Simulation summary

ZnCdAl$_{2}$Cl$_{8}$ (P1, no. 1) by r²SCAN+D3(BJ) => computed lowest direct bandgap 3.873 eV
SrCa$_{2}$SSe$_{2}$ (Immm, no. 71), -3.6% biaxial strain in the (001) plane, other dimensions held by HSE06 hybrid DFT => computed lowest direct bandgap 3.431 eV, strain energy per atom 29.09 meV per atom, avg. in-plane stress (+ = tension) -5.281 GPa
LiYS2 (I41/amd) by TPSS => computed lowest direct bandgap 2.071 eV
Lu$_{3}$ScSe$_{3}$O$_{4}$ (Amm2, no. 38) by HSE06 hybrid DFT (remark: doubtful: the k-mesh, or the interpolation on it, may be too coarse) => computed lowest direct bandgap 1.363 eV